Calculated properties

crystal, space group, method, result
Sc2Pd9Zn, P4/mmm, r²SCAN, mean Bader charge on scandium atoms 1.66 e; mean Bader charge on palladium atoms -0.43 e; mean Bader charge on zinc atoms 0.54 e
TiCo4Zn3, I4/mmm, r²SCAN, titanium electric field gradient (Vzz) -0.42 ×10²¹ V/m²; electric field gradient asymmetry η at the titanium nucleus 0.56; magnitude of e²qQ/h at the Ti site 2.53 MHz; highest ν_NQR(Ti) 0.524 MHz; cobalt electric field gradient (Vzz) -1.92 ×10²¹ V/m²; electric field gradient asymmetry η at the cobalt nucleus 0.94
ordered LaGa1.5Al0.5, Fmmm, r²SCAN, average imaginary part of the interband relative permittivity (800–2500 nm) 16
ScCrS3, R-3, r²SCAN, ΔE_hull 61 meV per atom; energy of cohesion 4.84 eV per atom; density ρ 3.36 g/cc
K2Li2ThSe4, C2/m, r2SCAN+rVV10, hole effective mass along a direction 18° from [10−1] 1.4 m₀; b-axis hole effective mass 1.7 m₀; hole effective mass along a direction 21° from [101] 2.8 m₀
spinel tin nitride, Fd-3m, r²SCAN, nitrogen electric field gradient (Vzz) 3.98 ×10²¹ V/m²; electric field gradient asymmetry η at the nitrogen nucleus 0.00; magnitude of e²qQ/h at the N site 1.97 MHz; highest ν_NQR(N) 1.48 MHz
Ti6InGa, P-6m2, r²SCAN, ΔHf -0.25 eV per atom
CaVO3, C2/c, r2SCAN+U, me*[010] 0.42 m₀; electron m* (∥ c) 0.43 m₀